HISS predicts that an interstitial Li atom in m-HfO2 (M_tot = 1 μ_B at q = 0, M_tot = 0 μ_B at q = -1) (remark: one charge is never the lowest (negative U); such barriers missed their lab check, and real ones can be far lower) has a classical electron capture barrier at charge 0 from the configuration coordinate diagram of 0.07 eV and a Marcus electron-capture barrier, q = 0 of 0.07 eV.
DD-r2SCAN gives an interstitial N atom in monoclinic Ga2O3 (N↑ − N↓ equivalent to 1 μB at q = 0 and 0 μB at q = -1, higher-lying local minimum at q = 0) (remark: the carrier changes its orbital on the way; such barriers missed their lab check, and real ones can be far lower) a classical electron capture barrier at charge 0 from the configuration coordinate diagram of 0.02 eV and a Marcus electron-capture barrier, q = 0 of 0.05 eV.
r2SCAN gives a Pd dopant on a Si site in 4H-SiC (space group P6_3mc, no. 186) (at the h site of Si, total magnetic moment 2 μ_B for q = 0 and 3 μ_B for q = -1) (remark: from an extrapolated curve; such barriers missed their lab check, and real ones can be far lower) an E_b,p (classical, CC diagram, q = -1 before capture) of 1.12 eV.
r2SCAN gives a Rh dopant on a Zr site in baddeleyite (ZrO2) (N↑ − N↓ equivalent to 1 μB at q = -4 and 0 μB at q = -5, higher-lying local minimum at q = -4) (remark: one charge is never the lowest (negative U); it has rearranged away from the named sites; a lower electronic state was found; one vibration describes it poorly; the carrier changes its orbital on the way; such barriers missed their lab check, and real ones can be far lower) a classical electron capture barrier at charge -4 from the configuration coordinate diagram of 0.21 eV and a Marcus electron-capture barrier, q = -4 of 0.13 eV.